Mo3Pb [Pm-3n]
functional: r2SCAN meta-GGA
calculated E_gap: 0.00 eV

NaAg2ScCl6 [R-3], -1% uniaxial strain along [1-100]
functional: DFT (PBEsol)
minimum optical phonon frequency ω_min at the Γ point (imaginary modes negative): 36.65 cm^-1
one-third of the trace of the high-frequency dielectric tensor: 3.905
zero-frequency electronic refractive index (directional average): 1.976

V4ReMo3 [Fmmm]
functional: rev-vdW-DF2
calculated E_gap: 0.00 eV

HfRu2As2 [I4/mmm]
functional: HSE06 hybrid DFT
calculated E_gap: 0.00 eV

BaSbAsO6 [P312]
functional: DFT-LDA
average electron effective mass: 0.43 m_0

RuRh2Pt [P4/mmm]
functional: HSE06 hybrid DFT
N(E) within ~0.2 eV of EF: 0.704 states/eV per atom
mean carrier speed at the Fermi energy: 6.896 10⁵ m/s

Sn2Ge5C [Cmm2], +1.6% biaxial strain in the (100) plane, other dimensions held
functional: HSE06 hybrid DFT
N(E) within ~0.2 eV of EF: 0.081 states/eV per atom
strain-induced change in total energy: 6.384 meV atom⁻¹
half-trace of the in-plane stress tensor (compression negative): 2.753 GPa

HgMg3Te2Se2 [Cmm2]
functional: DFT (PBEsol)
average electron effective mass: 0.12 m_0

KCN [Pmmn], +6.75% shear strain between [001] and [100]
functional: r²SCAN+D3(BJ)
static k value: 4.3
experiment: unstrained KCN (cubic, Fm-3m): static permittivity 6.2 (at 2 MHz)

sphalerite zinc telluride, +1.5% shear strain between [001] and [110]
functional: PBEsol+U
strain-induced change in total energy: 0.625 meV atom⁻¹
shearing stress (τ): 0.476 GPa

ZnSnAsSb [R3m]
functional: DFT-LDA
N(E) within ~0.2 eV of EF: 0.050 states/eV per atom

Ga4AlN4As [R3m]
functional: HSE06 hybrid DFT
calculated E_gap: 0.00 eV

W2CoNi [Pmm2]
functional: HSE06 hybrid DFT
remark: without LO-TO splitting
highest phonon wavenumber at q = 0 (without LO–TO splitting): 268 cm^-1

Mo3Al2 [P4/mbm]
functional: HSE06 hybrid DFT
calculated E_gap: 0.00 eV

Ta7Cr [Cmmm]
functional: r2SCAN meta-GGA
calculated density: 15.86 g cm⁻³
average nearest-neighbour interatomic distance: 2.770 Å
a-axis lattice constant: 6.532 Å
unit-cell edge length b: 13.05 Å
c: 3.239 Å
⟨d⟩ from the Cr site to its 8 NNs: 2.727 Å

BSiPN4 [R3], +3% biaxial strain in the (10-10) plane
functional: PET-MAD-S 1.6+D3(BJ) (machine-learned potential)
volume per atom: 12.2 Å³/atom